Task: estimate the OFR2 result for Sc4Ru3Pd (P4/mmm).
Answer: electronic DOS in a window of about ±0.4 eV centered on the Fermi energy 0.599 states/eV per atom

Task: estimate the rMS-RPBEl result for Ge₆InTe₈ (R3̄).
Answer: electronic DOS in a window of about ±0.4 eV centered on the Fermi energy 0.356 states/eV per atom

Task: estimate the r²SCAN result for an antimony substitutional on selenium (5-fold site) in In₄S₂Se₃ (C2/m) (x_Sb = 11.1%).
Answer: electronic DOS in a window of about ±0.4 eV centered on the Fermi energy 0.222 states/eV per atom

Task: estimate the GGA-PBEsol result for a gold substitutional on cobalt in CoFe₇ (Fmmm) (1 out of 4) (remark: doubtful).
Answer: electronic DOS in a window of about ±0.4 eV centered on the Fermi energy 1.435 states/eV per atom, near-E_F spin polarization 3.81 %, M_tot per cell 15.51 μB and largest on-site spin moment 1.618 μB